1. tetragonal Ga2Te5 (I4/m, No. 87), (100) surface, thickness t = 7.9 Å: r2SCAN+D3(BJ) (remark: doubtful: it includes the strain energy of another functional's geometry) surface energy γ 0.30 J/m2
2. tetragonal ordered Ta0.5Nb0.5C (P4/mmm, No. 123), (110) surface, thickness t = 8.9 Å: optB88-vdW (remark: doubtful: it includes the strain energy of another functional's geometry) surface energy γ 1.84 J/m2
3. rhombohedral ordered Mg0.8Cd0.2Se (R3m, No. 160), (11-20) surface, thickness t = 6.4 Å: AM05 (remark: doubtful: it includes the strain energy of another functional's geometry) surface energy γ 0.49 J/m2
4. tetragonal AgO4I (I-42m, No. 121), (100) surface, thickness t = 10.4 Å: RPBE (remark: doubtful: it includes the strain energy of another functional's geometry) surface energy γ -0.14 J/m2
5. tetragonal TaZrCN (P4/mmm, No. 123), (110) surface, thickness t = 9.0 Å: PET-MAD-S 1.6 (machine-learned potential) surface energy γ 1.37 J/m2
6. GaAs, (110) surface, thickness t = 16.1 Å: WC surface energy γ 0.71 J/m2; vs experimental value: surface energy = 0.86 J/m² (zinc-blende, (110) face)
7. FeB-type TiSi (Pnma, No. 62), (001) surface, thickness t = 5.0 Å: PET-OMat-S (machine-learned potential) surface energy γ 2.27 J/m2
8. trigonal MgCdZn2O4 (P3m1, No. 156), (11-20) surface, thickness t = 8.4 Å: MACE-MPA-0 (machine-learned potential) surface energy γ 0.85 J/m2
9. orthorhombic CrTaO4 (Cmmm, No. 65), (100) surface, thickness t = 6.5 Å: vdW-DF-C09 (remark: doubtful: it includes the strain energy of another functional's geometry) surface energy γ 1.73 J/m2
10. orthorhombic HfSn3O8 (Cmmm, No. 65), (010) surface, thickness t = 10.3 Å: PBE surface energy γ 1.13 J/m2
11. rock salt PbSe (Fm-3m, No. 225), (110) surface, thickness t = 4.4 Å: PBE surface energy γ 0.18 J/m2
12. cubic TaSTe (F-43m, No. 216), (001) surface, thickness t = 5.3 Å: PBE surface energy γ 0.32 J/m2
13. rhombohedral LaAlO3 (R-3c, No. 167), (11-20) surface, thickness t = 8.0 Å: PBEsol surface energy γ 1.40 J/m2
14. tetragonal LiCuH2 (I-42d, No. 122), (110) surface, thickness t = 9.0 Å: PBE+D3(BJ) (remark: doubtful: it includes the strain energy of another functional's geometry) surface energy γ 0.96 J/m2
15. cubic Pt3Al, (111) surface, thickness t = 4.5 Å: RPBE (remark: doubtful: it includes the strain energy of another functional's geometry) surface energy γ 1.35 J/m2
16. YGe3 (Cmcm), (001) surface, 9.7 Å film: PET-OMAD-S (machine-learned potential) surface energy γ 1.09 J/m2
17. monoclinic ordered GeS0.2Te0.8 (Cm, No. 8), (010) surface, thickness t = 4.2 Å: PET-MAD-S 1.6 (machine-learned potential) surface energy γ 0.21 J/m2
18. monoclinic NiAl3 (C2/m, No. 12), (010) surface, thickness t = 8.3 Å: PBEsol surface energy γ 1.30 J/m2
19. tetragonal YInN2 (I4_1/amd, No. 141), (001) surface, thickness t = 4.6 Å: PBEsol surface energy γ 1.06 J/m2
20. tetragonal WSi2, (110) surface, thickness t = 15.9 Å: PET-MAD-S 1.6 (machine-learned potential) surface energy γ 2.24 J/m2
21. MgO, (001) surface, thickness t = 12.8 Å: LDA (VWN) (remark: doubtful: it includes the strain energy of another functional's geometry) surface energy γ 1.24 J/m2; vs experimental value: surface energy = 1.2 J/m² (rock-salt, (001) face)
22. orthorhombic FeTeSe (Pmn2_1, No. 31), (100) surface, thickness t = 3.7 Å: SevenNet-0+D3(BJ) (machine-learned potential) surface energy γ 0.89 J/m2
23. clinopyroxene MgGeO3, (001) surface, thickness t = 10.2 Å: PW91 (remark: doubtful: it includes the strain energy of another functional's geometry) surface energy γ 1.08 J/m2
24. tetragonal SrCaPCl (P4/mmm, No. 123), (110) surface, thickness t = 12.1 Å: MACE-MPA-0+D3(BJ) (machine-learned potential) surface energy γ 0.51 J/m2